DFT results

TiGeO4 [P21/c] by LAK (remark: doubtful: it includes the strain energy of another functional's geometry) => ΔE_f -2.63 eV atom⁻¹
ordered BaHf0.5Zr0.5O3 [Fm-3m, No. 225] by SevenNet-0 (machine-learned potential) => ΔE_f -3.35 eV atom⁻¹
Ru-Fe compound RuFe [Cmmm, No. 65] by PBE => ΔE_f 0.26 eV atom⁻¹
Pb2SeTe [P3m1] by RPBE => ΔE_f -0.43 eV atom⁻¹